[r2SCAN] Pbcn HfO₂, polar-phase (001) in-plane lattice, ε∥ = 0%, this phase in its lowest-energy epitaxial orientation (remark: not checked against measurements): energy difference from the polar Pca2_1 film, E − E_film(Pca2_1) = 39.4 meV per formula unit
[LDA] monoclinic P21/c Hf₀.₅Zr₀.₅O₂ with 6.25% cation-site Y doping and 1.56% of O sites vacant for charge compensation, +2% biaxial strain relative to the polar phase's (001) plane, lowest-energy orientation for this phase, one Hf₁₅Zr₁₅Y₂O₆₃ SQS cell (remark: not checked against measurements): energy difference from the polar Pca2_1 film, E − E_film(Pca2_1) = -65.3 meV per formula unit
[LDA] HfO₂:Ce (Pca2₁, Ce on 6.25% of cation sites), +2% biaxial strain relative to the polar phase's (001) plane, lowest-energy orientation for this phase, one Hf₃₀Ce₂O₆₄ SQS cell (remark: not checked against measurements): energy difference from the polar Pca2_1 film, E − E_film(Pca2_1) = -11.4 meV per formula unit
[r²SCAN+rVV10] antipolar o-HfO₂ (Pbca) with 3.12% Mg cation substitution compensated by 1.56% vacancies on the O sublattice, +2% biaxial strain relative to the polar phase's (111) plane, lowest-energy orientation for this phase, one Hf₃₁MgO₆₃ SQS cell (remark: not checked against measurements): energy difference from the polar Pca2_1 film, E − E_film(Pca2_1) = -3.9 meV per formula unit
[r²SCAN+rVV10] Ti-doped monoclinic Hf₀.₅Zr₀.₅O₂ (P21/c) with 6.25% of cation sites substituted, +1% biaxial strain relative to the polar phase's (001) plane, lowest-energy orientation for this phase, one Hf₁₅Zr₁₅Ti₂O₆₄ SQS cell (remark: not checked against measurements): energy difference from the polar Pca2_1 film, E − E_film(Pca2_1) = -37.4 meV per formula unit
[r2SCAN] Ti-doped monoclinic ZrO₂ (P21/c) with 6.25% of cation sites substituted, -2% biaxial strain relative to the polar phase's (001) plane, lowest-energy orientation for this phase, one Zr₃₀Ti₂O₆₄ SQS cell (remark: not checked against measurements): energy difference from the polar Pca2_1 film, E − E_film(Pca2_1) = -45.5 meV per formula unit